First-principles data

Calculations on trigonal ordered CdS0.5Te0.5 (space group P3m1) (+1% biaxial strain in the (0001) plane) with LDA yield a lowest optical phonon at the zone centre (negative if imaginary) of 31.58 cm⁻¹.

With MACE-MPA-0 (machine-learned potential), we obtain for Ga2BP3 (space group P3m1) an elastic constant C44 of 40.52 GPa, a Poisson's ratio (Hill average) of 0.294, a Vickers hardness (empirical estimate) of 6.489 GPa, a longitudinal speed of sound in a polycrystal of 6.218 km/s, a transverse speed of sound in a polycrystal of 3.360 km/s and an elastic Debye temperature of 428.6 K.